Simulation summary

Q: What does r2SCAN give for tetragonal Al2Ir (P4/mmm)?
A: The formation energy is -0.7 eV per atom.

Q: What does PBE0 give for trigonal C2HfSi (P3m1) (using the TiSiC2 cell parameters)?
A: The computed smallest direct gap is 2.508 eV.

Task: estimate the PBEsol result for tetragonal ordered Al0.5Ga0.5N (P-4m2).
Answer: formation energy -1.0 eV per atom

Task: estimate the GFN1-xTB (tight binding) result for InAlP2 (P-4m2) (-1.6% uniaxial strain along [110]).
Answer: energy relative to the unstrained cell 1.057 meV/atom and uniaxial stress, positive in tension -0.880 GPa